## CH₃CH(CH₃)CH₃ adsorbed on an aluminum-terminated γ-TiAl(110) slab
r2SCAN+rVV10//rev-vdW-DF2 results
remark: the same calculation in rev-vdW-DF2 missed its lab check on binding energies; the slab's lower magnetic state isn't used
harmonic free energy of adsorption at 10 Pa (200 °C): 0.76 eV
harmonic free energy of adsorption at 10 Pa (300 °C): 0.97 eV
harmonic free energy of adsorption at 10 Pa (400 °C): 1.18 eV

## Mo(321) with adsorbed BHF₂
RPBE//rev-vdW-DF2 results
remark: the same calculation in rev-vdW-DF2 missed its lab check on binding energies
harmonic free energy of adsorption at 10 Pa (200 °C): 0.67 eV
harmonic free energy of adsorption at 10 Pa (300 °C): 0.92 eV
harmonic free energy of adsorption at 10 Pa (400 °C): 1.17 eV

## adsorbed CH₃NCH₂ on silicon-terminated MoSi₂(10-11) (hexagonal polymorph)
optB88-vdW//rev-vdW-DF2 results
remark: the same calculation in rev-vdW-DF2 missed its lab check on binding energies
harmonic free energy of adsorption at 10 Pa (200 °C): -0.56 eV
harmonic free energy of adsorption at 10 Pa (300 °C): -0.28 eV
harmonic free energy of adsorption at 10 Pa (400 °C): 0.01 eV

## TiF₃ on the N/Ti-terminated (100) surface of TiN
r2SCAN+rVV10//rev-vdW-DF2 results
remark: the same calculation in rev-vdW-DF2 missed its lab check on binding energies
harmonic free energy of adsorption at 10 Pa (200 °C): -1.53 eV
harmonic free energy of adsorption at 10 Pa (300 °C): -1.25 eV
harmonic free energy of adsorption at 10 Pa (400 °C): -0.97 eV

## AlFI₂ on the Al/Ir-terminated (110) surface of IrAl
RPBE//rev-vdW-DF2 results
remark: the same calculation in rev-vdW-DF2 missed its lab check on binding energies; some starts fell apart, so it may be short-lived
harmonic free energy of adsorption at 10 Pa (200 °C): -0.65 eV
harmonic free energy of adsorption at 10 Pa (300 °C): -0.38 eV
harmonic free energy of adsorption at 10 Pa (400 °C): -0.12 eV

## SiH₃N(CH₃)₂ adsorbate on NiSi₂(111), Si-terminated
rev-vdW-DF2 results
remark: this method missed its lab check on binding energies
harmonic free energy of adsorption at 10 Pa (200 °C): 0.48 eV
harmonic free energy of adsorption at 10 Pa (300 °C): 0.76 eV
harmonic free energy of adsorption at 10 Pa (400 °C): 1.03 eV

## Ru(chd)(CO)3 adsorbed on Ru(0001), chd: 1,3-cyclohexadiene
rev-vdW-DF2 results
remark: this method missed its lab check on binding energies
harmonic free energy of adsorption at 10 Pa (200 °C): -2.14 eV
harmonic free energy of adsorption at 10 Pa (300 °C): -1.80 eV
harmonic free energy of adsorption at 10 Pa (400 °C): -1.46 eV

## AlH2(acac) adsorbed on Cu(111), acac: acetylacetonate
rev-vdW-DF2 results
remark: this method missed its lab check on binding energies; some starts fell apart, so it may be short-lived
harmonic free energy of adsorption at 10 Pa (200 °C): -0.07 eV
harmonic free energy of adsorption at 10 Pa (300 °C): 0.20 eV
harmonic free energy of adsorption at 10 Pa (400 °C): 0.48 eV